Computed values

formula & case & theory & remark & ΔE_vac vs. the unmodified surface (referenced to the potential deep in the slab) [eV] \\
\hline
AlN(0001), with OH on three in four of the top Al atoms and H2O on the rest, after adsorbing 2.0 HCl per nm² & 1.00 nm² cell & RPBE//r2SCAN+rVV10 & a rebuilt layer, which a real surface needn't reach; the polar slab has an unscreened field; the starting surface has a lower form & 1.28 \\
initially bare α-Al2O3(1-102), after replacing 6.6 O per nm² by S & 1.22 nm^2 surface supercell & HSE06//r2SCAN+rVV10 & a rebuilt layer, which a real surface needn't reach & 1.60 \\